| formula | symmetry | method | n (λ = 589 nm, E at 34° to a) | refractive index at 589 nm in a direction 37° from the b axis | refractive index at 589 nm at 12° to the c axis |
|---|---|---|---|---|---|
| C16H20CoMo6N6O22 | P-1 | r²SCAN+rVV10 shifted to the HSE06 gap | 1.86 | 2.08 | 2.18 |